Computed values

Sc3CdAg2Sn3 (space group Amm2) by DFT-PBEsol -> mean bond length at the Cd site for 12-fold coordination 3.119 Å